{"formula": "Ru2Si", "sg": "Pnma", "case": "neutral antisite Ru on the Si sublattice, Ru-rich limit, 24-atom supercell", "xc": "PBE", "remark": "doubtful: it includes the strain energy of another functional's geometry", "defect formation energy [eV]": 0.88}